a single Cu adatom on Ru(0001) with Sn in a quarter of its top layer by transition-state theory on RPBE with PBEsol's prefactor (remark: not checked against measurements; the added element's arrangement is assumed) -> k$_{hop}$ per path along the easiest direction (T = 25 °C) 4200 s⁻¹, k$_{hop}$ per path along the easiest direction (T = 100 °C) 230000 s⁻¹, k$_{hop}$ per path along the easiest direction (T = 250 °C) 2.3e+07 s⁻¹, k$_{hop}$ per path along the easiest direction (T = 400 °C) 2.9e+08 s⁻¹
rhodium adatom on copper (100) by transition-state theory on RPBE with r²SCAN+rVV10's prefactor (remark: the same calculation in r2SCAN+rVV10 missed its lab check on barriers) -> k$_{hop}$ per path along the easiest direction (T = 25 °C) 0.0074 s⁻¹, k$_{hop}$ per path along the easiest direction (T = 100 °C) 6.8 s⁻¹, k$_{hop}$ per path along the easiest direction (T = 250 °C) 16000 s⁻¹, k$_{hop}$ per path along the easiest direction (T = 400 °C) 1.2e+06 s⁻¹
single Ir self-adatom on Ir(111) under 1.5% biaxial compression by transition-state theory on r²SCAN+rVV10 (remark: not checked against measurements) -> k$_{hop}$ per path along the easiest direction (T = 25 °C) 1.7e+07 s⁻¹, k$_{hop}$ per path along the easiest direction (T = 100 °C) 1.8e+08 s⁻¹, k$_{hop}$ per path along the easiest direction (T = 250 °C) 2.5e+09 s⁻¹, k$_{hop}$ per path along the easiest direction (T = 400 °C) 1.1e+10 s⁻¹
isolated Cu adatom on Mo(110) under 3% biaxial tensile strain by transition-state theory on PBEsol with r²SCAN+rVV10's prefactor (remark: not checked against measurements) -> k$_{hop}$ per path along the easiest direction (T = 25 °C) 1.3e+07 s⁻¹, k$_{hop}$ per path along the easiest direction (T = 100 °C) 1.3e+08 s⁻¹, k$_{hop}$ per path along the easiest direction (T = 250 °C) 1.7e+09 s⁻¹, k$_{hop}$ per path along the easiest direction (T = 400 °C) 7.1e+09 s⁻¹
copper adatom on cobalt (10$\bar{1}$0) by transition-state theory on RPBE (remark: the same calculation in r2SCAN+rVV10 missed its lab check on barriers) -> k$_{hop}$ per path along the easiest direction (T = 25 °C) 5.3e+10 s⁻¹, k$_{hop}$ per path along the easiest direction (T = 100 °C) 1.2e+11 s⁻¹
single Mo adatom on a single pseudomorphic layer of Ir on Rh(111) by transition-state theory on r²SCAN+rVV10 with PBEsol's prefactor (remark: not checked against measurements; the program warned about an electronic state; the slab's magnetism may be an artefact; the added element's arrangement is assumed) -> k$_{hop}$ per path along the easiest direction (T = 25 °C) 3700 s⁻¹, k$_{hop}$ per path along the easiest direction (T = 100 °C) 240000 s⁻¹, k$_{hop}$ per path along the easiest direction (T = 250 °C) 2.8e+07 s⁻¹, k$_{hop}$ per path along the easiest direction (T = 400 °C) 3.9e+08 s⁻¹
adsorbed Ru monomer on clean α-Al$_2$O$_3$(0001) by transition-state theory on rev-vdW-DF2 with r²SCAN+rVV10's prefactor (remark: the same calculation in r2SCAN+rVV10 missed its lab check on barriers; functionals disagree on its spin) -> k$_{hop}$ per path along the easiest direction (T = 25 °C) 50000 s⁻¹, k$_{hop}$ per path along the easiest direction (T = 100 °C) 1.7e+06 s⁻¹, k$_{hop}$ per path along the easiest direction (T = 250 °C) 1e+08 s⁻¹, k$_{hop}$ per path along the easiest direction (T = 400 °C) 9.5e+08 s⁻¹
Ni/TiN(111) (Ti-terminated, clean), single adatom by transition-state theory on r²SCAN+rVV10 with rev-vdW-DF2's prefactor (remark: this method missed its lab check on barriers; the program warned about an electronic state; the slab's magnetism may be an artefact; only a scale, as the barrier is under 3 kT) -> k$_{hop}$ per path along the easiest direction (T = 400 °C) 1.9e+11 s⁻¹